Calculations on CaPtAs (I4_1md) with DFT-r2SCAN yield a unscreened plasma energy of free electrons of 3.82 eV, a least unscreened plasma energy over polarisations of 3.45 eV, a lowest plasmon of 14.30 eV, a sunlight absorbed by an opaque piece of 52 %, a daylight through a 10 nm film of 35 % and a width of hyperbolic range of 0.00 eV.